1. gaseous ZnEt2(py), name: diethyl(pyridine)zinc: G0W0@ωB97X-D3(BJ)//ωB97X-D3(BJ) (remark: not checked against measurements) binding energy of occupied level 14, counted from the highest, with levels of like energy grouped 14.4 eV, binding energy of occupied level 15, counted from the highest, with levels of like energy grouped 14.8 eV, binding energy of occupied level 16, counted from the highest, with levels of like energy grouped 15.1 eV, binding energy of occupied level 17, counted from the highest, with levels of like energy grouped 15.1 eV, binding energy of occupied level 18, counted from the highest, with levels of like energy grouped 15.4 eV, binding energy of occupied level 19, counted from the highest, with levels of like energy grouped 15.5 eV